compound; system; functional; remark; change in adsorption energy relative to the clean surface (positive = weaker binding) [eV]
Al(CH3)3 adsorbed on Ru(10-15) precovered with 7.4 CH3 per nm²; 1.35 nm² cell; r2SCAN+rVV10//rev-vdW-DF2; "the same calculation in rev-vdW-DF2 missed its lab check on clean surfaces; a bond is so stretched that an adsorbate may be little more than its pieces; the layer rearranges into a higher form than its reference, and a lower one may exist; an adsorbed state may be short-lived; it may split as it lands"; 1.43
CH3CH2O adsorbed on Ir(111) precovered with 1.9 (MeCp) per nm²; 1.61 nm² cell; rev-vdW-DF2; "this method missed its lab check on clean surfaces; the clean surface's cell may differ in width"; 0.11
MoO2Cl adsorbate on Si-terminated Mo3Si(110) bearing 11.8 O atoms nm⁻²; simulation cell of 1.35 nm² in the surface plane; RPBE//rev-vdW-DF2; "the same calculation in rev-vdW-DF2 missed its lab check on clean surfaces; the surface itself rearranges; the layer rearranges into a higher form than its reference, and a lower one may exist; the layer has a lower arrangement that the search missed; the clean surface was searched harder than the layer"; 1.02
adsorbed N2O on Rh(111) bearing 1.3 preadsorbed 1,1,1,5,5,5-hexafluoroacetylacetonate (hfac) groups per nm²; 1.57 nm² cell, hfac: hexafluoroacetylacetonate; RPBE//rev-vdW-DF2; "the same calculation in rev-vdW-DF2 missed its lab check on clean surfaces; the clean surface's cell may differ in width"; 0.24
Ru(Me-amd)2(CO)2 adsorbed on Al-terminated RuAl(100) precovered with 14.9 Al per nm²; 1.61 nm² cell, Me-amd: N,N'-dimethylacetamidinate; r2SCAN+rVV10//rev-vdW-DF2; "the same calculation in rev-vdW-DF2 missed its lab check on clean surfaces; the surface itself rearranges; the layer is metastable; it binds differently on the clean surface"; -0.28
Al(C2H5)3 adsorbed on Al-terminated γ-TiAl(110) precovered with 17.5 F per nm²; simulation cell of 1.37 nm² in the surface plane; rev-vdW-DF2; "this method missed its lab check on clean surfaces; the surface itself rearranges; an adsorbed state may be short-lived; it may split as it lands; the layer has a lower arrangement that the search missed; the search may have missed a lower arrangement of the layer; may include a further rebuilding of the surface; it binds differently on the clean surface"; 0.12
Si2H6* on Ni/Si-terminated NiSi(111) precovered with 1.7 CH2CHCH2/nm²; simulation cell of 1.16 nm² in the surface plane; optB88-vdW//rev-vdW-DF2; "the same calculation in rev-vdW-DF2 missed its lab check on clean surfaces; an adsorbed state may be short-lived; it may split as it lands; it binds differently on the clean surface"; -0.26
SiH3CH3 adsorbate on Si-terminated CoSi2(111) bearing 5.4 Co atoms nm⁻²; simulation cell of 1.12 nm² in the surface plane; optB88-vdW//rev-vdW-DF2; "the same calculation in rev-vdW-DF2 missed its lab check on clean surfaces; an adsorbed state may be short-lived; it may split as it lands; it binds differently on the clean surface"; -1.41
adsorbed N atom on the Si-terminated NbSi2(10-12) surface precovered with 3.9 Cl atoms/nm²; simulation cell of 1.53 nm² in the surface plane; r2SCAN+rVV10//rev-vdW-DF2; "the same calculation in rev-vdW-DF2 missed its lab check on clean surfaces; the surface itself rearranges"; -0.22
MoF5 adsorbed on Mo(110) precovered with 7.1 CH3 per nm²; 1.12 nm² cell; rev-vdW-DF2; "this method missed its lab check on clean surfaces; the layer rearranges into a higher form than its reference, and a lower one may exist; an adsorbed state may be short-lived; it may split as it lands"; 1.39